Calculated properties

formula	space group	system	theory	remark	result	measured
SrPdCd4	F-43m, #216	-	HSE06	-	average DOS within approximately ±0.2 eV of the Fermi level 0.074 states/eV per atom	-
TaHfW4Mo2	P-4m2, #115	-	PET-MAD-S 1.6 (machine-learned potential)	-	bulk modulus B0 198 GPa	-
CaCdGe	P4/nmm, #129	-	optPBE-vdW	without LO-TO splitting	highest Γ-point phonon frequency 180 1/cm	-
CsAg2Cl3	Immm	on the lattice of RbAg2Cl3	PBEsol	-	computed direct band gap 2.096 eV	-
ordered Sc0.6Ga0.4N	C2/m, #12	-	r2SCAN	-	lowest Γ-point phonon frequency excluding acoustic modes (imaginary reported as negative) 89.34 1/cm	-
SrN3Br	P21/m, #11	-	HSE06	-	effective mass of electrons 1.00 mₑ	-
YCuS2	P2/m, #10	-	PBEsol	-	hole conductivity effective mass (directional harmonic mean) 0.446 mₑ; G_Hill 37.27 GPa; VRH-averaged elastic modulus E 95.83 GPa; Poisson's ratio from the Hill-averaged bulk and shear moduli 0.286; longitudinal sound speed in the polycrystalline material 5.208 km s⁻¹	-
Zr2Se	P63/mmc	-	HSE06	-	computed energy band gap 0.0 eV	-
ordered In0.25Al0.75P0.25As0.75	Pmm2, #25	-3% strain along [010], no Poisson relaxation	r2SCAN+D3(BJ)-ATM	without LO-TO splitting	highest Γ-point phonon frequency 441 1/cm	-
TiIr	Cmmm, #65	-1.5% equibiaxial strain in (001)	MACE-MPA-0 (machine-learned potential)	-	lowest Γ-point phonon frequency excluding acoustic modes (imaginary reported as negative) 84.99 1/cm	-
MoFe2Al	Fm-3m, #225	-	PBEsol	not the ground state	magnetization M 0.2 μB per atom	-
Ga3BAsBi3	Cm, #8	-	PBEsol	-	bulk modulus B0 54 GPa	-
RhCu2Al	P4/mmm, #123	-	PBEsol	-	elastic stiffness c13 137.0 GPa; elastic stiffness c33 270.5 GPa; elastic stiffness c44 112.2 GPa; intraband plasma frequency ωp (isotropic average) 5.371 eV; basal-plane Drude plasma energy ħω_p 6.082 eV; c-axis Drude plasma frequency 3.543 eV	-
RbAlC2O6	R-3	-	SevenNet-0 (machine-learned potential)	-	bulk modulus B0 46 GPa	-
Ba2TiNbO6	Fm-3m, #225	-	MACE-MPA-0 (machine-learned potential)	-	G_Hill 87.36 GPa; VRH-averaged elastic modulus E 220.9 GPa; elastic stiffness c11 267.2 GPa; elastic stiffness c12 100.7 GPa; elastic stiffness c44 90.20 GPa; Poisson's ratio from the Hill-averaged bulk and shear moduli 0.264	-
Hf3S2Se3Te	P3m1, #156	-2.4% equibiaxial strain in (0001)	r2SCAN+D3(BJ)	-	out-of-plane strain ε⊥ for the (0001) orientation 1.089 %	-
cubic cadmium sulphide	F-43m, #216	under uniaxial strain of +1.6% in the [111] direction	PBEsol	doubtful	average high-frequency dielectric constant 6.449; long-wavelength index of refraction (isotropic average) 2.540	unstrained CdS (hawleyite, F-43m): refractive index 2.5 (at 589 nm); unstrained CdS (zincblende, F-43m): electronic permittivity 5.27
TaNb2MoP4	P3m1	-	mBEEF	-	computed energy band gap 0.0 eV	-
Na2Cd2F4BrCl	I4mm	-	r2SCAN	-	volume per atom 20 Å³ per atom	-
K2NaAgO2	P-4m2, #115	-	r2SCAN	-	volume per atom 17 Å³ per atom	-
3R-molybdenum disulphide	-	-	HSE06+D3	-	lattice parameter a 3.136 Å; unit-cell parameter c 18.64 Å; D_calc 5.024 g/cm³; mean nearest-neighbour (NN) spacing 2.381 Å; shortest S–X distance (X in the first shell) 2.381 Å; maximum first-shell bond length around sulfur 2.381 Å	a = 3.17, c = 18.38 Å (3R), density 5.0098 g/cm³ (3R, single crystal)
LaMgAg2In2	P-3m1	-	PET-MAD-S 1.6 (machine-learned potential)	-	volume per atom 23 Å³ per atom	-
Pd4SnBi	F-43m, #216	at the lattice parameters of Ag4SnBi	WC	-	average DOS within approximately ±0.2 eV of the Fermi level 1.194 states/eV per atom	-
NiPd3Co4	C222	-	r2SCAN+rVV10	-	magnetization M 1.2 μB per atom	-
CsRbGeCl4	I4mm, #107	+2% strain along [110], no Poisson relaxation	r2SCAN	-	lowest Γ-point phonon frequency excluding acoustic modes (imaginary reported as negative) -129.6 1/cm	-
HfV2C2	R-3m, #166	-	PBEsol	-	elastic stiffness c33 425.3 GPa; elastic stiffness c44 83.38 GPa; Poisson's ratio from the Hill-averaged bulk and shear moduli 0.277; longitudinal sound speed in the polycrystalline material 6.551 km s⁻¹; polycrystalline shear wave velocity 3.638 km s⁻¹; elastic-constant Debye temperature TD 536.6 K	-
ordered Al2Se1.5S1.5	Cm, #8	under uniaxial strain of +1% in the [001] direction	r2SCAN+D3(BJ)	-	lowest Γ-point phonon frequency excluding acoustic modes (imaginary reported as negative) 55.34 1/cm	-
TlCu3O2	P2, #3	-	MACE-MPA-0+D3(BJ) (machine-learned potential)	-	volume per atom 16 Å³ per atom	-
Au3Zn2	Immm, #71	-	PBEsol	-	lowest Γ-point phonon frequency excluding acoustic modes (imaginary reported as negative) 50.30 1/cm	-
CaClI	C2/m	at 1 GPa	HSE06+D3	-	computed energy band gap 5.3 eV	-
barium orthosilicate	P21/m, #11	-	HSE06	-	formation energy from the elements -3.0 eV atom⁻¹	Ba2SiO4 (Pnma): formation enthalpy -2287.8 kJ/mol (298 K)
Cs2InP	Amm2, #38	-	PET-MAD-S 1.6 (machine-learned potential)	-	G_Hill 8.19 GPa; VRH-averaged elastic modulus E 21.26 GPa; Poisson's ratio from the Hill-averaged bulk and shear moduli 0.298; longitudinal sound speed in the polycrystalline material 2.599 km s⁻¹; polycrystalline shear wave velocity 1.394 km s⁻¹; elastic-constant Debye temperature TD 134.9 K	-